Task: estimate the r2SCAN on HSE06 geometries result for the S-Zr pair (S_N–Zr_Al) in wurtzite aluminum nitride (charge 0, spin 1, about C3v symmetry, nucleus: N with 3 Al at 1.83 to 1.87 Å and 1 Zr at 2.12 Å, 2.12 Å from the atom with the most spin, mean of 3 alike) (remark: in a test radical the isotropic part was over 25% off the all-electron value).
Answer: ¹⁴N isotropic hyperfine coupling constant 0.15 MHz and ¹⁴N anisotropic hyperfine constant b (A∥ = a + 2b) 1.19 MHz

Task: estimate the r²SCAN result for an interstitial Be in OSG (SiCOH) (a quarter of bridging linkages CH2) (charge state q = 0, arithmetic mean over cells) (remark: not checked against measurements; the glass is a bond-switching model; charge or spin leaves the guest in some cells; a lower path may be missing).
Answer: ΔE‡ for 10 Å migration from the lowest-energy site 2.94 eV

Task: estimate the r²SCAN result for the Al-vacancy pair (Al_Si–Vac_O) in zircon-type ZrSiO4 (lowest-energy structure taken separately for each charge) (remark: not checked against measurements).
Answer: E(+/0) - E_VBM 2.99 eV, pressure coefficient of ε(+1/0) − EV -10 meV/GPa and pressure coefficient of EC − ε(+1/0) 38 meV/GPa

Task: estimate the TASK result for missing O atom with S added, near the boundary of amorphous SiO2 on amorphous InGaZnO4 (a-InGaZnO4 side of interface 1, d = 6.4 Å) (remark: one site in one model; the glass itself may hold the carrier; the passivant doesn't stay bonded at the defect; includes a wider rearrangement of the stack; an unsure charge correction; the same calculation in HSE06 missed its lab check).
Answer: (+6/+4) charge transition level above the a-InGaZnO4 VBM 0.78 eV

Task: estimate the r2SCAN with semicore states result for an In atom (bonded to 5 O at 2.07 to 2.23 Å) in amorphous oxide of In and Ga in the atomic ratio 2:1 (quenched sample no. 8, free of defects) (remark: such values missed their lab check, which had only other elements; a learned potential made the glass; the sign means little, as η is near 1).
Answer: ¹¹⁵In NMR quadrupolar coupling parameter C_Q 169 MHz

Q: What does LAK on r2SCAN geometries give for an O atom (neighbours Ga at 1.88 Å (which has 3 O), Zn at 1.97 Å (4 O), Zn at 2.03 Å (5 O), In at 2.20 Å (5 O); 3.29 Å from the defect) at an O vacancy holding one H (charge 0; as H on metal; the missing O was bonded to 1 In, 1 Ga and 2 Zn; nearest metals Zn at 2.0 Å, Zn at 2.0 Å, Ga at 2.5 Å, In at 2.6 Å and Ga at 3.3 Å) in amorphous InGaZnO4 (remark: not checked against measurements; a learned potential made the glass; this form is never the stable one in HSE06)?
A: The ¹⁷O a_iso is -58.2 MHz, the principal value of A(¹⁷O) with the smallest magnitude is -48.2 MHz, the intermediate-magnitude principal value of the ¹⁷O hyperfine tensor is -48.6 MHz and the largest-magnitude ¹⁷O A-tensor principal component is -77.9 MHz.

Q: What does HSE06-D3//r2SCAN+rVV10 give for InMe3 adsorbed on bare Si(111), with adatoms and rest atoms (2×2) (coverage 0.65 per nm², reacted: split into InCH3 (on Si) and 2 × CH3 (on Si), 2 In-C bonds opened) (remark: the same calculation in r2SCAN+rVV10 missed its lab check; other products may be lower)?
A: The energy of reactive adsorption from the gas phase, negative for exothermic adsorption is -4.69 eV.

Task: estimate the r2SCAN+rVV10 result for one cadmium atom on free-standing monolayer 1H-MoSe2 with oxygen in place of one selenium of the upper face (deposited from above, final relaxed position).
Answer: Bader charge of Cd 0.22 e, Cd magnetic moment (Hirshfeld) 0.00 Bohr magnetons, total magnetic moment 0.0 Bohr magnetons and shortest Cd-O distance 2.53 Å

Task: estimate the rev-vdW-DF2 result for SiH3SiH2SiH2 adsorbed on Ni-terminated δ-Ni2Si(100) (axes b < a < c) precovered with 5.7 CO per nm² (1.05 nm² cell) (remark: this method missed its lab check on clean surfaces; the layer rearranges into a higher form than its reference, and a lower one may exist).
Answer: reaction energy of formation from gaseous SiH4 and gaseous H2 -1.49 eV

Task: estimate the RPBE//rev-vdW-DF2 result for Rh(CH2CHCH2)3 adsorbed on Rh(211) precovered with 11.2 H per nm² (1.78 nm² cell) (remark: the same calculation in rev-vdW-DF2 missed its lab check on clean surfaces).
Answer: E_ads (negative if bound) 0.26 eV

Task: estimate the r2SCAN-D4//ωB97X-D3(BJ) result for the metathesis reaction IrCl(CO)3 + SiH2Cl2 → IrH(CO)3 + SiHCl3 in the gas phase (remark: not checked against measurements).
Answer: ΔHTS (298 K, singlet, step 2 of 2, vs. separated reactants) 23.5 kJ mol⁻¹

Task: estimate the HSE06 ΔSCF on r2SCAN+rVV10 geometries result for a surface Ga atom (bonded to 3 As, and to Cl of the adsorbate; 0.2 Å below the adsorbate-free surface's top heavy atom) beside reacted SiHCl3 (split into Cl2HSi (on As) and Cl (on Ga)) on clean GaAs(110) (at a coverage of 0.74/nm²) (remark: its lab check passed, but had no case like this; its calibration, in a metal, may not carry over; other products may be lower).
Answer: Ga 2p3/2 binding energy (referenced to the vacuum level of the adsorbate-free surface, calibrated to one measured line) 1122.01 eV